Calculated properties

When the orthorhombic ZnCuMg (100) surface (space group Imma, #74) is calculated with r2SCAN, the work function Φ is 4.1 eV.

We ran r2SCAN+rVV10 on tetragonal Be4HgTe5 (space group I-4m2, #119) and found that its G-modulus is 32 GPa and its modulus of elasticity is 82 GPa.